Calculated properties

Compound & System & Method & Calculated band gap [eV] \\
\hline
In1 Ti3 & (10-10) film, about 10 Å thick & r²SCAN & 0.00 \\